Simulation summary

ωB97X-D3(BJ) predicts that the gas-phase protonolysis TS for Sn(CH3)3(NH2) + NH3 → Sn(CH3)2(NH2)2 + CH4 (singlet path) has an imaginary frequency magnitude of 1222 1/cm and a q_Hirshfeld (first reactant fragment) of -0.09 e. ωB97X-D3(BJ) predicts that the transition state of the gas-phase ligand exchange SiHCl2CH3 + Al(CH3)3 → SiCl2(CH3)2 + AlH(CH3)2 (singlet path) has an imaginary frequency magnitude of 117 1/cm, a length of the extra silicon-aluminum bond connecting the two reaction partners of 2.61 Å, a Mayer bond order for the additional inter-reactant Si-Al bond of 0.31 and a q_Hirshfeld (first reactant fragment) of -0.12 e.